Simulation summary

HISS run on TaWC2, (11-20) thin film, about 7 Å thick, with Ti for the outermost Ta (remark: doubtful) finished: work function φ = 4.48 eV
PBEsol run on Eu5Pd2(001) [C2/c, #15], 7.6 Å film finished: work function φ = 2.90 eV
r2SCAN run on LaNi3Si2(10-10) [P63/mmc, #194], 10.2 Å film finished: work function φ = 4.39 eV
PBEsol run on Cu2RhSe4(001) [P2/m, #10], 17.1 Å film finished: work function φ = 5.02 eV
HSE06 run on Au2GeBi2(010) [P-1, #2], 12.0 Å film finished: work function φ = 4.09 eV
r2SCAN run on Sc2IrPt(110) [P4/mmm, #123], 9.1 Å film finished: work function φ = 4.00 eV
r2SCAN run on V3Rh2Pt(110) [P4/mmm, #123], 5.7 Å film finished: work function φ = 4.72 eV
LDA run on CoCu2Al8(001) [C2/m, #12], 14.9 Å film finished: work function φ = 4.36 eV
HSE06 run on Ti5Mo3(110) [P4/mmm, #123], 4.5 Å film finished: work function φ = 4.48 eV
PBEsol+SOC run on Mn5Al(100) [Cmmm, #65], 3.9 Å film (remark: doubtful) finished: work function φ = 5.01 eV
HSE06 run on BaNiGa2(11-20) [R-3m, #166], 8.3 Å film finished: work function φ = 2.99 eV
HSEsol run on ordered Hf0.5Ti0.5Ge2(110) [C2/m, #12], 8.9 Å film finished: work function φ = 4.42 eV
HSE06 run on ordered ScTe0.5Se0.5(11-20) [R-3m, #166], 13.8 Å film finished: work function φ = 3.09 eV
vdW-DF2 run on AgZnTe2 [I-42d], (110) surface, 4.4 Å film finished: work function φ = 5.78 eV
PBEsol run on Ta2WMn [P4/mmm], (110) surface, 8.8 Å film finished: work function φ = 4.77 eV
r²SCAN+rVV10 run on CaLa2Ni2 [Cmmm], (110) surface, 12.1 Å film finished: work function φ = 2.65 eV
r²SCAN+D3(BJ)+SOC run on RhAuCuZn(110) [F-43m, #216], 4.3 Å film finished: work function φ = 4.86 eV
GAM run on CaRuAsF [P4/nmm], (101) surface, 10.8 Å film finished: work function φ = 3.92 eV
HSE06 run on Cs2RbNbOF5(100) [I4mm, #107], 13.3 Å film finished: work function φ = 1.73 eV
LDA run on U2Co2In [P4/mbm], (100) surface, 14.6 Å film finished: work function φ = 3.55 eV
PBEsol+SOC run on CeNi2P2 [I4/mmm], (100) surface, 5.8 Å film finished: work function φ = 3.77 eV
HSE06 run on BaMgAg(100) [I4/mmm, #139], 4.7 Å film finished: work function φ = 2.51 eV
HSE06 run on Zr4NiGa(100) [I422, #97], 6.7 Å film finished: work function φ = 3.15 eV
GAM run on Ca2Ir2In, (100) thin film, about 10 Å thick (on the ordered crystal's own axes), with Sr for the outermost Ca finished: work function φ = 2.65 eV
optPBE-vdW run on WRuNi2(100) [I4/mmm, #139], 7.3 Å film finished: work function φ = 4.81 eV
optB86b-vdW run on TaSi2C3(110) [Cmc21, #36], 14.8 Å film finished: work function φ = 3.72 eV
rVV10 run on NbW4S10 [Cm, #8], nanosheet, 2 layers finished: work function φ = 5.85 eV
r2SCAN run on Pt7Cu4(010) [P-1, #2], 9.2 Å film finished: work function φ = 5.10 eV
r2SCAN run on Pd8CuGe2(001) [Immm, #71], 5.7 Å film finished: work function φ = 5.07 eV
PBEsol run on Y5GeTe4(001) [I4/m, #87], 12.0 Å film finished: work function φ = 3.21 eV
LDA run on Po [Pm-3m], (311) surface, 5.0 Å film (remark: doubtful) finished: work function φ = 5.18 eV
HSE06 run on Au8Al(100) [C2/m, #12], 13.2 Å film finished: work function φ = 4.83 eV